Calculated properties

Na3PO4 (Pmn21), (120) surface by r2SCAN+rVV10 → surface energy 0.55 J/m2
ZrSn<sub>2</sub>Se<sub>4</sub> (Pbam, #55), (010)-oriented surface by r2SCAN+rVV10 → surface energy 0.20 J/m2
Hg<sub>2</sub>ZnTe<sub>3</sub> (Imm2, #44), (132)-oriented surface by r2SCAN+rVV10 → surface energy 0.31 J/m2
CaNiZn (P-62m), (30-31) surface, no spin by r2SCAN meta-GGA (remark: perhaps lowered by a distortion) → surface energy 0.81 J/m2
NdZnAsO (P4/nmm, #129), (103)-oriented surface by r2SCAN meta-GGA (remark: may be polar) → surface energy 0.94 J/m2
Pt<sub>2</sub>Cu<sub>3</sub> (R-3m, #166), (01-15)-oriented surface by r2SCAN meta-GGA → surface energy 1.66 J/m2
Sr<sub>3</sub>TiNb<sub>4</sub>O<sub>15</sub> (Pc, #7), (100)-oriented surface by r2SCAN meta-GGA → surface energy 1.05 J/m2
ordered W<sub>0.25</sub>Mo<sub>0.75</sub> (Ibam, #72), (001)-oriented surface by r2SCAN meta-GGA (remark: perhaps lowered by a distortion) → surface energy 2.53 J/m2